First-principles data

amorphous In-Ga-Zn-O (In:Ga:Zn = 2:1:1), Zn atom (bonded to 4 O; 3.83 Å from the defect) at interstitial H (charge -1; as H on metal; nearest metals Zn at 1.6 Å, In at 2.0 Å, In at 2.4 Å, Zn at 2.8 Å and Ga at 3.7 Å); LAK on r2SCAN geometries (remark: such values missed their lab check; a learned potential made the glass; usually not the lowest form at this charge; includes a lasting rearrangement of the glass); C_Q(⁶⁷Zn) -23.8 MHz